gaseous InCl2(OEt) by PBE0-D3(BJ) → shortest In-Cl distance (centre to ligand) 2.294 Å, longest In-Cl distance (centre to ligand) 2.312 Å, In-O distance (centre to ligand) 1.961 Å, intrinsic atomic orbital charge on the central In 1.13 e, Bader charge on the central In 1.69 e
gaseous InCl3(thf)⁺, doublet, cation of: trichloro(tetrahydrofuran)indium by ωB97X-D3(BJ) → shortest In-Cl distance (center to ligand) 2.247 Å, longest In-Cl distance (center to ligand) 2.397 Å, In-O distance 2.102 Å, smallest Cl-In-Cl angle 68 degrees, largest Cl-In-Cl angle 134 degrees, smallest Cl-In-O angle 102 degrees
gaseous InCl2(SMe) by PBE0-D3(BJ) → shortest In-Cl distance (centre to ligand) 2.306 Å, longest In-Cl distance (centre to ligand) 2.320 Å, In-S distance (centre to ligand) 2.350 Å, intrinsic atomic orbital charge on the central In 0.90 e, Bader charge on the central In 1.48 e